At the r2SCAN meta-GGA level, an In atom (neighbours O at 2.05, 2.13, 2.13, 2.15 and 2.20 Å; nearest metal Zn at 2.92 Å; 4.19 Å from the defect) at an O vacancy (charge +1; the missing O was bonded to 2 In, 1 Ga and 1 Zn; nearest metals Ga at 2.1 Å, In at 2.1 Å, Zn at 2.6 Å, In at 2.6 Å and Zn at 3.5 Å) in InGaZnO4 (amorphous, low density, 4.75 g/cm³) (remark: not checked against measurements; a learned potential made the glass; this method's Ga and In couplings were 30 to 70% too small in two measured radicals; the isotropic part lacks core polarization; this form is never the stable one in HSE06) shows an isotropic ¹¹⁵In hyperfine coupling of 98.3 MHz, a principal ¹¹⁵In hyperfine value (smallest in size) of 97.4 MHz, a principal ¹¹⁵In hyperfine value (middle in size) of 97.8 MHz and a principal ¹¹⁵In hyperfine value (largest in size) of 99.5 MHz.
According to r2SCAN meta-GGA, an In atom (neighbours O at 2.06, 2.06, 2.07, 2.23 and 2.38 Å; nearest metal Ga at 3.05 Å; 3.43 Å from the defect) at an O vacancy (charge +1; the missing O was bonded to 1 In, 1 Ga and 1 Zn; nearest metals Ga at 1.7 Å, Zn at 2.0 Å, In at 2.5 Å, Ga at 3.1 Å and In at 3.4 Å) in a-InGaZnO (In:Ga:Zn = 1:3:2) (remark: not checked against measurements; a learned potential made the glass; this method's Ga and In couplings were 30 to 70% too small in two measured radicals; the isotropic part lacks core polarization; this form is never the stable one in HSE06) has an isotropic ¹¹⁵In hyperfine coupling of -28.3 MHz, a principal ¹¹⁵In hyperfine value (smallest in size) of -26.6 MHz, a principal ¹¹⁵In hyperfine value (middle in size) of -29.0 MHz and a principal ¹¹⁵In hyperfine value (largest in size) of -29.4 MHz.
According to LAK on r2SCAN geometries, an In atom (neighbours O at 2.14, 2.15, 2.17, 2.17 and 2.45 Å; nearest metal Ga at 3.16 Å; 2.24 Å from the defect) at an O vacancy (charge +1; the missing O was bonded to 3 In and 1 Zn; nearest metals In at 2.1 Å, Zn at 2.2 Å, In at 2.2 Å, In at 2.6 Å and Ga at 3.3 Å) in a-InGaZnO (In:Ga:Zn = 2:1:1) (remark: not checked against measurements; a learned potential made the glass; it may ionize in a larger cell; the isotropic part lacks core polarization; this form is never the stable one in HSE06) has an isotropic ¹¹⁵In hyperfine coupling of 1259 MHz, a principal ¹¹⁵In hyperfine value (smallest in size) of 1229 MHz, a principal ¹¹⁵In hyperfine value (middle in size) of 1232 MHz and a principal ¹¹⁵In hyperfine value (largest in size) of 1317 MHz.
At the HSE06 on r2SCAN geometries level, an In atom (neighbours O at 2.12, 2.15, 2.17 and 2.27 Å; nearest metal Zn at 3.16 Å; 1.84 Å from the defect) with the most spin in its sphere at an O vacancy (charge +1; the missing O was bonded to 1 In and 2 Zn; nearest metals Zn at 1.8 Å, In at 1.8 Å, Zn at 1.9 Å, Ga at 3.5 Å and Ga at 3.7 Å) in amorphous In-Ga-Zn oxide (In:Ga:Zn = 1:2:1) (remark: not checked against measurements; a learned potential made the glass; this method's Ga and In couplings were 30 to 70% too small in two measured radicals; the isotropic part lacks core polarization; this form is never the stable one in HSE06) shows an isotropic ¹¹⁵In hyperfine coupling of 4464 MHz, a principal ¹¹⁵In hyperfine value (smallest in size) of 4383 MHz, a principal ¹¹⁵In hyperfine value (middle in size) of 4388 MHz and a principal ¹¹⁵In hyperfine value (largest in size) of 4621 MHz.
According to HSE06 on r2SCAN geometries, the metal with the most spin at an O vacancy holding one H (charge 0; with one electron trapped on metals) in amorphous In-Ga-Zn oxide (In:Ga:Zn = 3:1:1) (remark: not checked against measurements; a learned potential made the glass; this method's Ga and In couplings were 30 to 70% too small in two measured radicals; the isotropic part lacks core polarization; such forms are almost never the stable ones; some sites may ionize in a larger cell) has an isotropic ¹¹⁵In hyperfine coupling (mean over 4 sites where that is In) of 3667 MHz, an isotropic ¹¹⁵In hyperfine coupling (lowest of 4 sites where that is In) of 2507 MHz, an isotropic ¹¹⁵In hyperfine coupling (highest of 4 sites where that is In) of 4929 MHz and a scatter (1σ) of the isotropic ¹¹⁵In hyperfine coupling (over 4 sites where that is In) of 1255 MHz.
At the LAK on r2SCAN geometries level, an In atom (neighbours O at 2.03, 2.11, 2.13 and 2.18 Å; nearest metal In at 3.23 Å; 2.34 Å from the defect) at an O vacancy (charge +1; the missing O was bonded to 3 In; nearest metals In at 2.0 Å, In at 2.0 Å, In at 2.3 Å, Zn at 3.4 Å and Zn at 3.5 Å) in amorphous oxide of In and Zn in the atomic ratio 5:1 (remark: not checked against measurements; a learned potential made the glass; it may ionize in a larger cell; the isotropic part lacks core polarization; this form is never the stable one in HSE06) shows an isotropic ¹¹⁵In hyperfine coupling of 341 MHz, a principal ¹¹⁵In hyperfine value (smallest in size) of 331 MHz, a principal ¹¹⁵In hyperfine value (middle in size) of 332 MHz and a principal ¹¹⁵In hyperfine value (largest in size) of 360 MHz.
At the HSE06 on r2SCAN geometries level, an In atom (neighbours O at 2.09, 2.13, 2.15, 2.20 and 2.28 Å; nearest metal Zn at 3.10 Å; 7.05 Å from the defect) at an O vacancy holding one H (charge 0; as H on metal; the missing O was bonded to 1 In and 3 Ga; nearest metals Ga at 1.8 Å, Ga at 2.0 Å, Ga at 2.4 Å, In at 2.5 Å and Ga at 3.3 Å) in a-InGaZnO (In:Ga:Zn = 1:4:1) (remark: not checked against measurements; a learned potential made the glass; this method's Ga and In couplings were 30 to 70% too small in two measured radicals; the isotropic part lacks core polarization; this form is never the stable one in HSE06) shows an isotropic ¹¹⁵In hyperfine coupling of 133 MHz, a principal ¹¹⁵In hyperfine value (smallest in size) of 129 MHz, a principal ¹¹⁵In hyperfine value (middle in size) of 129 MHz and a principal ¹¹⁵In hyperfine value (largest in size) of 140 MHz.
According to LAK on r2SCAN geometries, an In atom (neighbours O at 2.09, 2.09, 2.10, 2.15 and 2.33 Å; nearest metal Zn at 3.11 Å; 4.37 Å from the defect) at an O vacancy (charge +1; the missing O was bonded to 4 In; nearest metals In at 1.9 Å, In at 2.0 Å, In at 2.5 Å, Zn at 2.9 Å and In at 3.0 Å) in amorphous oxide of In and Zn in the atomic ratio 1:2 (remark: not checked against measurements; a learned potential made the glass; it may ionize in a larger cell; the isotropic part lacks core polarization; this form is never the stable one in HSE06) has an isotropic ¹¹⁵In hyperfine coupling of 25.2 MHz, a principal ¹¹⁵In hyperfine value (smallest in size) of 24.6 MHz, a principal ¹¹⁵In hyperfine value (middle in size) of 24.8 MHz and a principal ¹¹⁵In hyperfine value (largest in size) of 26.1 MHz.
According to r2SCAN meta-GGA, an In atom (neighbours O at 2.06, 2.10, 2.11, 2.14 and 2.24 Å; nearest metal Ga at 2.98 Å; 6.04 Å from the defect) at an O vacancy holding one H (charge 0; as H on metal; the missing O was bonded to 2 In, 1 Ga and 1 Zn; nearest metals Ga at 1.9 Å, In at 2.4 Å, Zn at 2.5 Å, In at 2.6 Å and In at 3.6 Å) in amorphous In-Ga-Zn oxide (In:Ga:Zn = 3:2:1) (remark: not checked against measurements; a learned potential made the glass; it may ionize in a larger cell; this method's Ga and In couplings were 30 to 70% too small in two measured radicals; the isotropic part lacks core polarization; this form is never the stable one in HSE06) has an isotropic ¹¹⁵In hyperfine coupling of 51.1 MHz, a principal ¹¹⁵In hyperfine value (smallest in size) of 50.3 MHz, a principal ¹¹⁵In hyperfine value (middle in size) of 50.3 MHz and a principal ¹¹⁵In hyperfine value (largest in size) of 52.6 MHz.
At the HSE06 on r2SCAN geometries level, an In atom (neighbours O at 2.09, 2.11, 2.13 and 2.36 Å; nearest metal Ga at 3.09 Å; 1.88 Å from the defect) at an O vacancy (charge +1; the missing O was bonded to 1 In and 2 Ga; nearest metals Ga at 1.8 Å, In at 1.9 Å, Ga at 2.8 Å, Ga at 3.2 Å and Ga at 3.6 Å) in a-InGaZnO (In:Ga:Zn = 2:3:1) (remark: not checked against measurements; a learned potential made the glass; this method's Ga and In couplings were 30 to 70% too small in two measured radicals; the isotropic part lacks core polarization; this form is never the stable one in HSE06) shows an isotropic ¹¹⁵In hyperfine coupling of 2078 MHz, a principal ¹¹⁵In hyperfine value (smallest in size) of 2007 MHz, a principal ¹¹⁵In hyperfine value (middle in size) of 2011 MHz and a principal ¹¹⁵In hyperfine value (largest in size) of 2216 MHz.
At the LAK on r2SCAN geometries level, an In atom (neighbours O at 2.12, 2.12, 2.34 and 2.35 Å; H at 2.42 Å; nearest metal Zn at 2.84 Å; 1.94 Å from the defect) with the most spin in its sphere at an O vacancy holding one H (charge 0; as H on metal; the missing O was bonded to 1 In and 3 Zn; nearest metals Zn at 1.7 Å, In at 1.9 Å, Zn at 2.1 Å, Zn at 2.6 Å and Zn at 3.5 Å) in a-InGaZnO (In:Ga:Zn = 1:1:2) (remark: not checked against measurements; a learned potential made the glass; it may ionize in a larger cell; the isotropic part lacks core polarization; this form is never the stable one in HSE06) shows an isotropic ¹¹⁵In hyperfine coupling of 6236 MHz, a principal ¹¹⁵In hyperfine value (smallest in size) of 6153 MHz, a principal ¹¹⁵In hyperfine value (middle in size) of 6159 MHz and a principal ¹¹⁵In hyperfine value (largest in size) of 6396 MHz.
According to r2SCAN meta-GGA, an In atom (neighbours O at 2.16, 2.16, 2.20, 2.23, 2.27 and 2.27 Å; nearest metal In at 3.12 Å; 5.22 Å from the defect) at an O vacancy (charge +1; the missing O was bonded to 4 In; nearest metals In at 2.1 Å, In at 2.1 Å, In at 2.4 Å, In at 2.4 Å and Ga at 3.8 Å) in amorphous oxide of In and Ga in the atomic ratio 2:1 (remark: not checked against measurements; a learned potential made the glass; it may ionize in a larger cell; this method's Ga and In couplings were 30 to 70% too small in two measured radicals; the isotropic part lacks core polarization) has an isotropic ¹¹⁵In hyperfine coupling of 64.9 MHz, a principal ¹¹⁵In hyperfine value (smallest in size) of 63.5 MHz, a principal ¹¹⁵In hyperfine value (middle in size) of 63.8 MHz and a principal ¹¹⁵In hyperfine value (largest in size) of 67.4 MHz.
According to r2SCAN meta-GGA, an In atom (neighbours O at 2.02, 2.06, 2.07 and 2.09 Å; nearest metal Zn at 3.16 Å; 2.63 Å from the defect) at an O vacancy (charge +1; the missing O was bonded to 2 In and 2 Zn; nearest metals In at 1.8 Å, Zn at 2.3 Å, Zn at 2.6 Å, In at 2.6 Å and Zn at 3.3 Å) in amorphous oxide of In and Zn in the atomic ratio 2:1 (remark: not checked against measurements; a learned potential made the glass; it may ionize in a larger cell; this method's Ga and In couplings were 30 to 70% too small in two measured radicals; the isotropic part lacks core polarization; this form is never the stable one in HSE06) has an isotropic ¹¹⁵In hyperfine coupling of -21.3 MHz, a principal ¹¹⁵In hyperfine value (smallest in size) of -19.4 MHz, a principal ¹¹⁵In hyperfine value (middle in size) of -20.8 MHz and a principal ¹¹⁵In hyperfine value (largest in size) of -23.6 MHz.
At the HSE06 on r2SCAN geometries level, an In atom (neighbours O at 2.05, 2.09, 2.14, 2.18 and 2.20 Å; nearest metal Zn at 2.92 Å; 5.15 Å from the defect) at an O vacancy (charge +1; the missing O was bonded to 1 In, 2 Ga and 1 Zn; nearest metals Ga at 1.7 Å, Zn at 2.2 Å, In at 2.6 Å, Ga at 2.8 Å and Ga at 3.1 Å) in amorphous In-Ga-Zn oxide (In:Ga:Zn = 1:3:6) (remark: not checked against measurements; a learned potential made the glass; this method's Ga and In couplings were 30 to 70% too small in two measured radicals; the isotropic part lacks core polarization; this form is never the stable one in HSE06) shows an isotropic ¹¹⁵In hyperfine coupling of 51.2 MHz, a principal ¹¹⁵In hyperfine value (smallest in size) of 48.9 MHz, a principal ¹¹⁵In hyperfine value (middle in size) of 49.3 MHz and a principal ¹¹⁵In hyperfine value (largest in size) of 55.3 MHz.
According to LAK on r2SCAN geometries, an In atom (neighbours O at 2.17, 2.18, 2.20, 2.24 and 2.26 Å; nearest metal In at 3.17 Å; 1.98 Å from the defect) at an O vacancy (charge +1; the missing O was bonded to 3 In; nearest metals In at 1.9 Å, In at 2.0 Å, In at 2.9 Å, In at 3.6 Å and In at 3.7 Å) in amorphous In2O3 (remark: not checked against measurements; a learned potential made the glass; it may ionize in a larger cell; the isotropic part lacks core polarization; this form is never the stable one in HSE06) has an isotropic ¹¹⁵In hyperfine coupling of 1306 MHz, a principal ¹¹⁵In hyperfine value (smallest in size) of 1263 MHz, a principal ¹¹⁵In hyperfine value (middle in size) of 1267 MHz and a principal ¹¹⁵In hyperfine value (largest in size) of 1388 MHz.
At the r2SCAN meta-GGA level, an In atom (neighbours O at 2.09, 2.11, 2.17 and 2.19 Å; H at 2.03 Å; nearest metal Ga at 2.90 Å; 1.8 Å from the defect) at an O vacancy holding one H (charge 0; as H on metal; the missing O was bonded to 2 In and 1 Ga; nearest metals In at 1.8 Å, Ga at 1.9 Å, In at 2.4 Å, Ga at 3.2 Å and Ga at 3.3 Å) in amorphous oxide of In and Ga in the atomic ratio 1:2 (remark: not checked against measurements; a learned potential made the glass; it may ionize in a larger cell; this method's Ga and In couplings were 30 to 70% too small in two measured radicals; the isotropic part lacks core polarization; this form is never the stable one in HSE06) shows an isotropic ¹¹⁵In hyperfine coupling of 581 MHz, a principal ¹¹⁵In hyperfine value (smallest in size) of 545 MHz, a principal ¹¹⁵In hyperfine value (middle in size) of 550 MHz and a principal ¹¹⁵In hyperfine value (largest in size) of 649 MHz.